Simulation summary

non-crystalline Al2O3 carrying 7.2 OH per nm² of surface, C atom (in C12H31MoN4; bonded to 3 H and N; C-N 1.46 Å; one of 3 alike) of reacted Mo(NtBu)2(NMe2)2 (turned into C12H31MoN4 (with H from the slab, on O)), coverage = 0.45/nm2 / r2SCAN+rVV10 (remark: one small patch, and a learned potential made the glass; the surface is metastable, as it has a lower form; other products may be lower) / minimum C–H bond length 1.09 Å / longest C–H bond 1.10 Å / height above the topmost non-hydrogen atom of the adsorbate-free surface 0.6 Å
Ti-alloyed polar Pca2₁ HfO2 with Ti on 12.5% of cation sites, Hf28Ti4O64 SQS (one configuration), (001) film strained biaxially by -2%, collective polarization reversal, anions crossing the cation planes, Pbcm-mediated / r2SCAN+rVV10 (remark: not checked against measurements) / ferroelectric switching energy barrier 120.1 meV per formula unit / energy of the switched state relative to the initial state, with the dopant sites unchanged 0.0 meV per formula unit / P_s = ΔP/2 along the c axis 66.0 μC cm⁻²
tetragonal WSi2 [I4/mmm, #139], H_i center, lowest-energy site, H coordinated by 2 Si and 2 W, relative to gas-phase H2 / r²SCAN (remark: not checked against measurements) / solution energy without ZPE correction 1.47 eV / dissolution energy including zero-point vibrational energy 1.55 eV
monoclinic ZrO2, (Y_Zr + Ta_Zr) complex, charge +1, spin 1/2, about C1 symmetry, nucleus: O with 3 Zr at 2.03 to 2.18 Å, 2.77 Å from the atom with the most spin / DD-PBE0 on HSE06 geometries / Fermi contact hyperfine coupling a_iso of ¹⁷O -9.22 MHz / ¹⁷O anisotropic HFCC A_aniso (A∥ = A_iso + 2A_aniso) -10.5 MHz / ¹⁷O NQCC -1.37 MHz / spin-up minus spin-down electron count in the atom's Voronoi cell 0.061 electrons
o-HfO2 [Pca21, #29], (H_i + Ta_Hf) complex, charge -3, spin 1/2, about C1 symmetry, nucleus: O with 3 Hf at 2.10 to 2.24 Å and 1 Ta at 2.33 Å, 2.33 Å from the atom with the most spin / r2SCAN on HSE06 geometries (remark: the electron may be partly the host's own; the sign means little, as η is near 1) / ¹⁷O NQCC -1.26 MHz
gaseous Al(EtCp)Me, name: (ethylcyclopentadienyl)(methyl)aluminium / binary-encounter-Bethe (BEB) theory on Hartree-Fock orbitals with an ωB97M-V threshold (remark: this method missed its lab check) / maximum total electron-impact ionization cross section 22.4 Å²
gas-phase dissociation LaH(NEtMe)2 → La(NEtMe)2 + H / ωB97M-V//ωB97X-D3(BJ) (remark: not checked against measurements) / bond dissociation energy at 0 K 3.05 eV
anatase TiO2, Cr_Ti center, μ_tot(q = 0) = 2 μB, μ_tot(q = -1) = 3 μB / HSE (remark: the carrier changes its orbital on the way; the host also self-traps holes; from an extrapolated curve; such barriers missed their lab check, and real ones can be far lower) / classical activation energy for hole capture at charge -1, from the CC diagram 0.14 eV
bare W(110), intact adsorbed Zr(NMe2)4, coverage 0.88 per nm² / r2SCAN on r2SCAN+rVV10 geometries (remark: at best metastable, as a reacted form is lower) / work function with the adsorbate present 3.12 eV
second intermediate in the aqueous cleavage of the Si-N bond of Si(NHSiH3)(OH)2-NHSiH3 (a cluster model of silicon nitride) by HF2⁻ with NH4⁺, 3 further explicit waters, etchant at 1 mol/L, its parts already together, associative path; at this point: adduct / ωB97M-V/SMD//B3LYP-D4 / Si-N Wiberg bond order (bond to the leaving group) 0.41 / charge of the central Si in Knizia's intrinsic atomic orbital scheme 1.84 e / IAO charge on the leaving N -0.95 e / new-bond Si–F Wiberg index 0.49
B_Ge + H near the GeO2/Ge(001) interface, 3.6 Å deep in Ge, measured from interface 1 / r²SCAN (remark: one site in one model; shallow levels aren't counted) / equilibrium trap charge state with E_F at E_v of Ge 0.00 e / q(E_F = E_C), Ge -1 e
amorphous phase of In-Ga-Zn-O with 1:2:1 cation stoichiometry, Zn atom (bonded to 4 O; 3.34 Å from the defect) at an O vacancy holding two H (charge +2; as one H on metal and a hydroxyl; the missing O was bonded to 1 In, 1 Ga and 1 Zn; nearest metals Zn at 1.9 Å, Ga at 2.1 Å, In at 2.9 Å, Ga at 3.3 Å and Ga at 3.3 Å) / HSE06 on r2SCAN geometries (remark: such values missed their lab check; a learned potential made the glass) / electric quadrupole interaction constant C_Q(⁶⁷Zn) -31.7 MHz
Al0.75Sc0.25N in the sodium chloride structure with Hf occupying 4.17% of the cation positions and C occupying 4.17% of the anion positions, unstressed, disorder represented by a single Al34Sc12Hf2C2N46 quasirandom cell / HSE06 on r2SCAN+rVV10 geometries (remark: not checked against measurements) / ΔE_VBM with respect to the wurtzite phase (aligned at anion sites) 0.62 eV / ΔCBM vs. wurtzite, anion alignment -0.83 eV
wurtzite AlN [P63mc], Pd on Al's site, charge +1, spin 1, about C3v symmetry, nucleus: Al with 4 N at 1.87 to 1.91 Å, 3.02 Å from the atom with the most spin, mean of 3 alike / r2SCAN on HSE06 geometries (remark: the isotropic part lacks core polarization) / isotropic component of the aluminum-27 hyperfine interaction -5.02 MHz / ²⁷Al anisotropic hyperfine constant b (A∥ = a + 2b) 0.33 MHz
C-type Y2O3, (Ge_Y + Ge_Y) complex, charge -2, on the Y site with 6 O at 2.25 to 2.33 Å and the Y site with 6 O at 2.28 Å, atom: Ge with 3 O at 1.91 to 2.03 Å, part of the defect / PBEsol ΔSCF on r2SCAN geometries (remark: such values missed their lab check) / Ge 2p XPS chemical shift vs. Ge on the Y site (q = +1) -2.01 eV
one Cl atom replacing one O atom in amorphous In-Zn oxide (In:Zn atomic ratio 2:1), site: O, original coordination: 4 In (2.07, 2.15, 2.23, 2.52 Å) / HISS (remark: a learned potential made the glass; not checked against measurements; one site in one model; includes a lasting rearrangement of the glass) / Fermi level, counted upwards from the conduction band minimum, at which the ion takes two electrons and parts into a neutral O vacancy and a distant ion (charge +1) 0.21 eV